Computed values

ZnMg₄O₅ (space group I4/mmm) by PET-OMat-S+D3(BJ) (machine-learned potential) -> bulk modulus 166 GPa